* TaMo2 (space group Fmmm): EAM (force field) mean atomic volume 16.3 Å3/atom
* Ga5AlP6 (space group P3m1, no. 156), +1% [1-100] uniaxial strain: DFT-PBE mean atomic volume 21.0 Å3/atom